{"formula": "La₂ZnPtO₆", "sg": "C2/m", "xc": "PBEsol", "ΔE relative to P21/c [meV/atom]": 14.94}
{"formula": "C₆N₄", "sg": "P4̄3m", "xc": "LDA", "remark": "doubtful: it includes the strain energy of another functional's geometry", "ΔE relative to P21/c [meV/atom]": -608.6}
{"formula": "SiSe₂", "sg": "P3̄m1", "xc": "r2SCAN+D3(BJ)", "ΔE relative to P21/c [meV/atom]": 107.5}
{"formula": "SnSe₂", "sg": "Pa3̄", "xc": "MACE-MPA-0 (machine-learned potential)", "remark": "doubtful: it includes the strain energy of another functional's geometry", "ΔE relative to P21/c [meV/atom]": 173.3}